## Ni2LiSi (space group Fm-3m)
phonons alone in r²SCAN, at 300 K results
mean free path of conduction electrons at 300 K with the r2SCAN meta-GGA: 13.7 nm

## KRh2Sb2 (space group I4/mmm)
phonons alone in r²SCAN, at 300 K results
mean free path of conduction electrons at 300 K with the r2SCAN meta-GGA: 9.4 nm

## AuPd3Ca2 (space group R-3m)
phonons alone in r²SCAN, at 300 K results
mean free path of conduction electrons at 300 K with the r2SCAN meta-GGA: 14.4 nm

## PdBaSb (space group P63/mmc)
phonons alone in r²SCAN, at 300 K results
mean free path of conduction electrons at 300 K with the r2SCAN meta-GGA: 7.5 nm

## BaSi (barium monosilicide) (space group Cmcm)
phonons alone in r²SCAN, at 300 K results
mean free path of conduction electrons at 300 K with the r2SCAN meta-GGA: 11.2 nm

## Li2PdPtH2 (space group P4/mmm)
phonons alone in r²SCAN, at 300 K results
mean free path of conduction electrons at 300 K with the r2SCAN meta-GGA: 28.1 nm

## HoGa2 (holmium digallide) (space group P6/mmm)
phonons alone in r²SCAN, at 300 K results
mean free path of conduction electrons at 300 K with the r2SCAN meta-GGA: 5.5 nm

## Cd3Y (space group Fm-3m)
phonons alone in r²SCAN, at 300 K results
mean free path of conduction electrons at 300 K with the r2SCAN meta-GGA: 10.9 nm

## NbO (niobium monoxide) (space group Pm-3m)
phonons alone in r²SCAN, at 300 K results
mean free path of conduction electrons at 300 K with the r2SCAN meta-GGA: 8.1 nm

## CdHgPtCs2 (space group Immm)
phonons alone in r²SCAN, at 300 K results
mean free path of conduction electrons at 300 K with the r2SCAN meta-GGA: 10.8 nm

## MoTcP2 (space group P-6m2)
phonons alone in r²SCAN, at 300 K results
mean free path of conduction electrons at 300 K with the r2SCAN meta-GGA: 7.3 nm

## Pt5NiZr2 (space group P4/mmm)
phonons alone in r²SCAN, at 300 K results
mean free path of conduction electrons at 300 K with the r2SCAN meta-GGA: 70.8 nm